Computed values

Ca2As in I4/mmm by PBEsol => density 3.252 g/cm³, mean distance to the nearest neighbour 2.979 Å, lattice constant a 4.488 Å, lattice constant c 15.72 Å, mean distance from the As site to its 9 nearest neighbours 3.140 Å; vs measured: a = 4.63, c = 15.56 Å (tetragonal)